Simulation summary

Ir-Ni-Cu-Al compound Ir2NiCu2Al3 [Cmm2, orthorhombic], neutral vacancy on the copper sublattice, supercell size: 32 atoms | PBEsol | DOS within ~0.4 eV of E_F 0.519 states/eV per atom
MoTlOCl4 [C2], sheet, 2 layers | HSE06 | E_vac − E_VBM 7.14 eV
Sc-Nb-Ru-Rh compound ScNbRuRh [F-43m, cubic], neutral vacancy on the ruthenium sublattice, supercell size: 32 atoms | PBEsol | DOS within ~0.4 eV of E_F 0.783 states/eV per atom
Hf3ZnO [Cmcm] | MACE-MPA-0 (machine-learned potential) | bulk modulus B 162 GPa
Fe2GeO5 [Cmcm, orthorhombic], (010) face, 9.8 Å thin film | PBEsol | specific surface energy 0.60 J/m²
Mn2BaAs2O [P4/mmm, tetragonal], neutral vacancy on the arsenic sublattice, 24-site supercell, all Δμ = 0 relative to the elemental phases | r2SCAN (remark: doubtful: it includes the strain energy of another functional's geometry) | ΔE_f 0.68 eV
SnSTe [P2_1/c, monoclinic] | r2SCAN+D3(BJ) | median photon energy of the optical transitions 4.424 eV
hafnium diantimonide (HfSb2) [P4/nmm, tetragonal] | MS-B86bl | DOS within ~0.4 eV of E_F 0.339 states/eV per atom
Zr-Au-Al compound ZrAu2Al [P6_3/mmc, hexagonal], (10-10) face, 3.8 Å thin film | PBEsol | DOS within ~0.2 eV of E_F 1.202 states/eV per atom
SrCl4 [P-1], (100) surface, 10.2 Å film | r2SCAN | specific surface energy 0.18 J/m²
Fe2Nb2O7 [C2/m] | r2SCAN | lattice parameter a 6.600 Å | b 8.132 Å | lattice parameter c 5.619 Å | ρ 4.630 g/cm³ | mean NN distance 1.893 Å | lattice angle β of the conventional cell 103.1 degrees
SnBiSe3 (tin bismuth selenide) [R-3, rhombohedral] | r2SCAN+D3(BJ) | cell volume per atom 29.4 Å³ per atom
Hf-Mo-Fe compound Hf3MoFe8 [Cm, monoclinic], neutral vacancy on the iron sublattice (site 2 of 4), supercell size: 36 atoms | PBEsol | average outward breathing displacement of the defect's nearest neighbours -0.020 Å | maximum host-atom displacement Δr_max 0.040 Å
Mg3BN3 [P4/mmm], Zn substituting for B, 1 in 8 | SOGGA | calculated energy gap between occupied and unoccupied states 0.000 eV
Rh-Cu compound Rh2Cu [P-3m1, trigonal], cobalt atom occupying a copper lattice site, 1 in every 9 substituted | r2SCAN (remark: doubtful) | total spin moment m_s of the cell 3.913 μ_B
MgAuSb [F-43m] | LDA (remark: doubtful: it includes the strain energy of another functional's geometry) | formation energy per atom -0.47 eV per atom
NbZrCGe [P-3m1, trigonal], neutral germanium-on-niobium antisite, 32-site supercell, all Δμ = 0 relative to the elemental phases | PET-MAD-S 1.6 (machine-learned potential) | ΔE_f 4.33 eV
Ti-Mn-Fe-Al compound TiMnFeAl [F-43m, cubic], (110) face, 8.2 Å thin film | PBEsol (remark: doubtful) | DOS within ~0.2 eV of E_F 0.885 states/eV per atom | spin polarization near E_F -47.19 % | maximum local spin moment 2.809 μ_B
Y-Mn-Pt-Ga compound Y2MnPt3Ga4 [P-4m2, tetragonal] | SOGGA | DOS within ~0.4 eV of E_F 0.578 states/eV per atom | spin polarization near E_F -10.42 % | maximum local spin moment 2.929 μ_B
tetragonal silver indium disulfide, molybdenum atom occupying a silver lattice site, 1 in every 8 substituted | PBEsol+DMFT | maximum dynamically screened moment of a d shell in the paramagnetic state 0.410 μ_B | largest instantaneous d-shell magnetic moment 1.606 μ_B
Au8Ag3Ga2 [Cmmm], neutral Ag vacancy (10-fold site), 26-atom cell | HSE06 | DOS within ~0.4 eV of E_F 0.258 states/eV per atom
Hf2RuAu6 [C2/m], (001) surface, 12.4 Å film | optB88-vdW (remark: doubtful: it includes the strain energy of another functional's geometry) | specific surface energy 1.71 J/m²
ordered Sc0.2In0.8N [Cm, monoclinic], silicon atom occupying an indium lattice site (site 4 of 4), 1 in every 12 substituted | r2SCAN | calculated maximum bandgap in the neighbourhood of the Fermi energy 0.923 eV | calculated energy gap between occupied and unoccupied states 0.000 eV
HgAg2GeS2Te2 [Fmm2, orthorhombic], (110) face, 12.0 Å thin film | PBEsol | E_vac − E_VBM 5.37 eV